{"compound": "amorphous In-Ga-O with In:Ga = 2:1", "system": "O atom (bonded to 2 In and 1 Ga; 2.72 Å from the defect) at interstitial H (charge -1; as H on metal; nearest metals Ga at 1.6 Å, In at 2.1 Å, In at 2.6 Å, In at 3.2 Å and In at 3.5 Å)", "method": "r2SCAN", "remark": "such values missed their lab check; a learned potential made the glass; usually not the lowest form at this charge", "¹⁷O C_Q [MHz]": 5.23, "quadrupole asymmetry parameter η": 0.08}
{"compound": "hydroxylated (-111) face of monoclinic-phase ZrO2 bearing 4.5 bridging OH groups per square nanometer", "system": "C atom (bonded to 3 H and N; one of 8 alike) of intact adsorbed Sn(NMe2)4, coverage 0.75 per nm²", "method": "HSE06 ΔSCF on r2SCAN+rVV10 geometries", "remark": "not checked against measurements; a bond of the surface opens", "XPS chemical shift of C 1s relative to carbon bonded to 3 H and N in gaseous tetrakis(dimethylamino)tin [eV]": -1.18}
{"compound": "Sc", "space_group": "P63/mmc", "system": "mode I cleavage on (0001), cut between atomic planes 2.59 Å apart", "method": "RPBE on rescaled r2SCAN geometries", "remark": "not checked against measurements", "relaxed W_sep (1×1 cell, total for the two surfaces) [J m⁻²]": 2.35, "unrelaxed cleavage energy (total for both faces) [J m⁻²]": 2.37, "peak cohesive stress in unrelaxed cleavage, approximated by the stress at r2SCAN's peak-stress opening [GPa]": 9.59}
{"compound": "quartz (SiO2)", "space_group": "P3221", "system": "(P_Si + Sn_Si) complex, charge 0, spin 1/2, about C1 symmetry, nucleus: O with 1 P at 1.49 Å and 1 Sn at 2.17 Å, 2.17 Å from the atom with the most spin", "method": "r2SCAN on HSE06 geometries", "¹⁷O quadrupole coupling constant [MHz]": -4.80, "spin density integrated over the atom's Voronoi cell [electrons]": 0.138}
{"compound": "amorphous phase of InGaZnO4", "system": "reaction Zn-O + NH3 → Zn-NH2 + H-O of one molecule with one Zn-O bond, at one 1.97 Å bond picked for a low transition state, with the attacked Zn bonded to 5 O, and the leaving O to 2 Zn, 1 Ga and 1 In at angles of 91°, 104° and 148° to the bond", "method": "r2SCAN on r2SCAN+rVV10 geometries", "remark": "not checked against measurements; a learned potential made the glass; other bonds change too; the search is unsure in glasses with a metal; includes a lasting rearrangement of the glass", "insertion energy of the intact molecule from the gas phase to a site beside the bond in the empty glass [eV]": -0.37}
{"compound": "Co substituting for Al at the coincidence interface of Al-terminated θ-CuAl2(001) with Ti(0001)", "system": "one solute atom per 1.08 nm², matched at 3:15 surface cells, rotated by 15°, Ti strained by 0.1% and -3.6%", "method": "RPBE", "remark": "the same calculation in r2SCAN missed its lab check; an idealized interface, with no sites tried inside the Ti; the partner has distorted; may depend strongly on the coverage; the interface was relaxed in a higher electronic state; the conductor would break within itself first; the fracture surfaces are metastable", "Rice-Wang change in cleavage work per impurity atom (negative when embrittling), impurity left on the CuAl2 side of the cleaved interface [eV]": 0.61}
{"compound": "the reaction Si2H6* → SiH3SiH2* + H* on Mo(321) precovered with 5.4 Si per nm²", "system": "1.11 nm² cell", "method": "rev-vdW-DF2", "silicon-hydrogen distance in the activated complex (bond being broken) [angstrom]": 1.84, "imaginary frequency of the transition state (magnitude, rigid slab) [1/cm]": 445, "net adsorbate charge at the transition state from Bader analysis [e]": -0.72, "ZPE difference between transition state and initial state [eV]": -0.06}
{"compound": "clean AlN(10-10) surface", "system": "ordered monolayer of the phosphonic acid C11H25O3P (R-PO(OH)2 → RPO3H* + H*, R = undecyl, H* on a surface anion)", "method": "r2SCAN+rVV10 on rev-vdW-DF2 geometries", "remark": "this kind of calculation missed its lab check; at one density or more, protons moved, so the layer isn't quite the equation's product; at one density or more, the molecules pull a cation off the surface, and may etch it", "surface density that minimises the energy per adsorbed molecule (2.59, 3.24 and 4.32 compared) [molecules/nm²]": 3.24}
{"compound": "Ir(111), with a quarter layer of O in fcc hollows (2×2)", "system": "surface O atom (bonded to 2 Ir, and to Ru of the adsorbate; 0.4 Å above the adsorbate-free surface's top heavy atom) beside the adsorbed product of the step Ru(EtCp)2 → Ru(EtCp)* + EtCp*, coverage 0.98 per nm²", "method": "r2SCAN ΔSCF on r2SCAN+rVV10 geometries", "remark": "its lab check passed, but had no case like this; the product may have lower forms", "O 1s binding energy (referenced to the Fermi level, calibrated to one measured line) [eV]": 529.86}
{"compound": "amorphous In-Zn-O with In:Zn = 1:2", "system": "O atom (bonded to 2 In and 3 Zn; 3.10 Å from the defect) at an O vacancy (charge 0; the missing O was bonded to 2 In and 2 Zn; nearest metals Zn at 1.5 Å, Zn at 1.6 Å, In at 2.3 Å, In at 2.6 Å and Zn at 2.9 Å)", "method": "LAK on r2SCAN geometries", "remark": "such values missed their lab check; a learned potential made the glass; the sign means little, as η is near 1", "¹⁷O C_Q [MHz]": -1.80}
{"compound": "amorphous In-Zn-O with In:Zn = 5:1", "system": "O atom (bonded to 4 In at 2.15 to 2.20 Å), defect-free, quenched sample 4", "method": "LAK on r2SCAN geometries", "remark": "such values missed their lab check; a learned potential made the glass", "¹⁷O C_Q [MHz]": 1.66}
{"compound": "In on Hf's site near the interface of amorphous HfO2 on amorphous InGaZn4O7", "system": "1.1 Å into the amorphous HfO2 from interface 2, at a site bonded to 6 O", "method": "TASK", "remark": "one site in one model; involves a charge at which the stack's own anions bond to each other; not converged with the cell's size; the same calculation in HSE06 missed its lab check", "effective Hubbard correlation energy U of the defect at charge 0 [eV]": -0.11}
{"compound": "isolated slab with 8 metal-atom layers built from bulk ferroelectric Pca21 Hf0.5Zr0.5O2 in the (011) orientation", "system": "polar axis c, Hf and Zr in alternate planes, with 4 H2O taken up on each face and 1 × (H⁺ taken off on the positive face and H⁺ added on the negative face) per 37 Å² cell", "method": "LDA on r2SCAN+rVV10 geometries", "remark": "not checked against measurements; the bare film is only metastable", "reaction energy ΔE_rxn for H2O uptake (per cell, bare-film reference, negative if downhill) [eV]": -13.561}
{"compound": "outward diffusion of H at the Al-terminated θ-CuAl2(001) surface", "system": "1.4 H atoms/nm², from its most stable site 2.15 to 5 Å deep to that up to 2.15 Å deep, no tunneling", "method": "r2SCAN+rVV10 + harmonic transition-state theory on rescaled rev-vdW-DF2 geometries and vibrations", "remark": "not checked against measurements", "log₁₀(k/s⁻¹) at 200 °C": 10.1, "log₁₀(k/s⁻¹) at 300 °C": 10.6, "log₁₀(k/s⁻¹) at 400 °C": 11.0}
{"compound": "O-doped ML MoS2, 2.9 nm⁻² of O on S sites", "system": "recoil ejection of MoO2 from the surface, kick along the outward normal to the group MoO2 as a whole with ligands that it shared with its neighbours, which has 4 Mo-S and 4 O-Mo bonds to the surface and whose Mo lies 1.66 Å below the highest atom, 1.40 nm² cell at 0 K, one trajectory after a recoil of 19.18 eV", "method": "r2SCAN molecular dynamics", "backward pull on the MoO2 unit 9.85 fs into the trajectory [eV/Å]": 13.09, "backward pull on the MoO2 unit 23.33 fs into the trajectory [eV/Å]": 9.32, "backward pull on the MoO2 unit 38.95 fs into the trajectory [eV/Å]": 2.03, "backward pull on the MoO2 unit 54.53 fs into the trajectory [eV/Å]": 2.93, "backward pull on the MoO2 unit 75.9 fs into the trajectory [eV/Å]": 1.82, "backward pull on the MoO2 unit 96.1 fs into the trajectory [eV/Å]": 1.65}
{"compound": "bare β-Ga2O3(010)", "system": "surface O atom (bonded to Ga, and to Ta of the adsorbate; level with the adsorbate-free surface's top heavy atom) beside reacted TaCl5 (split into Cl4Ta (on Ga and O) and Cl (on Ga)), coverage 0.73 per nm²", "method": "r2SCAN ΔSCF on r2SCAN+rVV10 geometries", "remark": "its lab check passed, but had no case like this; the surface is metastable, as it has a lower form; other products may be lower", "O 1s binding energy (referenced to the vacuum level of the adsorbate-free surface, calibrated to one measured line) [eV]": 536.52, "O 1s core-level shift with respect to the substrate line [eV]": 0.18, "initial-state contribution to the O 1s core-level shift relative to the substrate peak [eV]": 0.57, "final-state component of the O 1s CLS (referenced to the substrate line) [eV]": -0.39}